Simulation summary

* Hf3Fe8Zn (R3m): r²SCAN sizes of spin moments (with spin-orbit coupling, Hf) 0.54 μB, sizes of spin moments (with spin-orbit coupling, Fe) 2.44 μB, net spin moment (with spin-orbit coupling) 15.57 μB per formula unit
* AgInW2O8 (silver indium tungstate) (C2/c): r²SCAN gap slope with pressure -25.5 meV/GPa, calculated gap slope with log volume 3.28 eV, calculated least direct gap slope with log volume 3.00 eV, hydrostatic bulk modulus 129 GPa
* K2Ag2NpTe4 (C2/m): r²SCAN+rVV10 formation energy -0.93 eV per atom
* CaAcAsH2 (Cmcm): r²SCAN distance to the next valence band 0.60 eV
* LaIrPtIn5 (Imm2): r²SCAN states at Fermi level with spin-orbit coupling 0.29 per eV per atom
* TlNpVCl6 (P-31c): HSE06 sizes of the largest moments within atomic spheres (Np) 3.69 μB, sizes of the largest moments within atomic spheres (V) 2.50 μB
* LaVON (P4/nmm): r²SCAN formation energy -2.08 eV per atom
* Cu4ZrTe4 (I-42m): r²SCAN r2SCAN gap without the coupling 1.33 eV